First-principles data

compound	space group	case	functional	lowest optical phonon at the zone centre (negative if imaginary) [cm⁻¹]	mean lattice thermal conductivity at 300 K [W/(m K)]	mean lattice thermal conductivity at 300 K with a single isotope of each element [W/(m K)]
magnesium vanadium oxide (MgV$_2$O$_6$)	C2/m	under 16 GPa pressure	DFT (PBEsol)	180.6	8.456	8.481